First-principles data

tetragonal ZrSiSe(001) on cubic CsBr(110) | r2SCAN+rVV10 | smallest cross-interface atomic separation: 3.81 angstrom | interface dipole potential: 0.37 eV
NiZn/InAs(001) Schottky junction | r2SCAN with HSE06 band edges (remark: this method failed its lab check) | Schottky barrier to the conduction band: -0.38 eV | Schottky barrier to the valence band: 0.63 eV
cubic NaF(100) grown on SiO2(001) [P41212] | r2SCAN+rVV10 with HSE06 band edges | valence band lineup (film measured from the substrate): -0.01 eV | conduction band lineup (film measured from the substrate): 1.27 eV
cubic Ni(111) on hexagonal InGaO3(0001) | r2SCAN+rVV10 (remark: this method failed a lab check: work of separation) | work of separation (WoS): 1.30 J m-2